Computed values

HSE06 run on P21/c monoclinic phase of HfO2 with La dopants on 6.25% of cation sites and Nb co-dopants on 6.25%, stress-free, one quasi-random Hf28La2Nb2O64 cell (remark: not checked against measurements) finished: short lattice constant of the pseudocubic cell = 5.161 Å, second-longest pseudocubic lattice parameter = 5.196 Å, longest edge of the pseudocubic cell = 5.343 Å
r²SCAN+rVV10 run on Ti-doped monoclinic HfO2 (P21/c) with 6.25% of cation sites substituted, clamped to the polar phase's (001) plane at +1% biaxial strain, in its own lowest orientation, one quasi-random Hf30Ti2O64 cell finished: mean Born charge of titanium = 5.03 e, mean Born charge of hafnium = 5.16 e, mean Born charge of oxygen = -2.57 e
PBE0-D3(BJ) run on gaseous TaF4(NiPr2) finished: dipole moment = 4.95 D, E_HOMO = -7.76 eV, computed HOMO-LUMO energy gap = 6.15 eV, E_ZPE = 536.5 kJ mol⁻¹, standard molar entropy S°_m(298 K) = 534 J/(mol K), harmonic wavenumber of the strongest infrared band = 634 cm⁻¹
r²SCAN-D4//ωB97X-D3(BJ) run on cleavage of the SnCl–I bond in gas-phase SnClI (remark: not checked against measurements) finished: bond strength (BDE, 0 K) = 2.76 eV
RPBE//rev-vdW-DF2 run on reaction CoCp(CO)2(g) + SiHCl3(g) + 3/2 H2(g) → CoSi(s) + CpH(g) + 2 CO(g) + 3 HCl(g) (remark: this method missed its lab check, putting depositions too far uphill) finished: ΔE_rxn (electronic) = 2.52 eV, ΔG_rxn (200 °C, each gas at 1 bar) = 0.73 eV, ΔG_rxn (300 °C, each gas at 1 bar) = 0.37 eV, ΔG_rxn (400 °C, each gas at 1 bar) = 0.02 eV
HSE06+D3(BJ)//r²SCAN+rVV10 run on 6-atom Cu cluster on single-layer hexagonal BN, unreacted with the surface (remark: the same calculation in r2SCAN+rVV10 missed its lab check; the flat form isn't level) finished: energy of the heaped or upright form less the flat-lying form = -0.09 eV
LAK ΔSCF on r²SCAN geometries run on a-In-Ga-O (cation ratio In:Ga = 1:1), In atom (with a share of the trapped electrons; neighbours O at 2.14, 2.20, 2.31, 2.52 and 2.54 Å; nearest metal In at 3.04 Å; 2.67 Å from the defect) at interstitial H (charge -1; as a hydroxyl; nearest metals In at 2.4 Å, Ga at 2.5 Å, In at 2.5 Å, In at 2.7 Å and Ga at 3.0 Å) (remark: not checked against measurements; a learned potential made the glass; metals trap two of the electrons, and in HSE06 such forms are almost never as stable as charge +1; includes a lasting rearrangement of the glass; without the cell's charged background, about 0.2 eV higher per unit of positive charge) finished: In 3d XPS binding energy shift vs. the mean over In atoms in the defect-free film = -0.37 eV
r²SCAN+rVV10 run on rhombohedral MoS2, lanthanum atom occupying a molybdenum lattice site (La(Mo)) (remark: this charge state isn't settled) finished: closest lanthanum–sulfur distance, charge state -1 = 2.68 Å, displacement of La from the lattice site in charge state -1 = 0.01 Å
optB88-vdW//rev-vdW-DF2 run on CH3NC(CH3)O/Ir(111) (remark: the same calculation in rev-vdW-DF2 missed its lab check) finished: formation energy relative to CH4(g), NH3(g), H2O(g) and H2(g) = 1.84 eV
optB88-vdW//rev-vdW-DF2 run on the reaction COH* → OH* + C* on Mo/Si-terminated tetragonal MoSi2(110) (remark: the same calculation in rev-vdW-DF2 missed its lab check) finished: intrinsic activation energy of the surface step, from the adsorbed reactant = 0.81 eV
HSE06 run on ZnGaInO4 (P2/m), tin atom occupying a gallium lattice site next to interstitial fluorine (Sn(Ga)–F(i)), Ga and Zn ordered in rows, charge +1, spin 1/2, about Cs symmetry, nucleus: Zn with 4 O at 1.96 to 1.99 Å, 3.53 Å from the atom with the most spin, mean of 2 alike (remark: the isotropic part lacks core polarization) finished: ⁶⁷Zn A-tensor principal value closest to zero = -7.22 MHz, zinc-67 hyperfine interaction along the principal axis of intermediate coupling strength = -8.93 MHz, zinc-67 hyperfine interaction along the principal axis of strongest coupling = -10.7 MHz
r²SCAN+rVV10 run on (2×1)-reconstructed Si(001) slab with the remaining surface sites capped by Cl atoms, reaction H2O(g) → OH* + H* (dissociative adsorption) at the two atoms of one dimer (bare Si and bare Si), 2.36 nm² cell (remark: not checked against measurements) finished: adsorption energy E_ads of the reactant (negative = exothermic) = -1.22 eV, product energy relative to the isolated reactants = -2.94 eV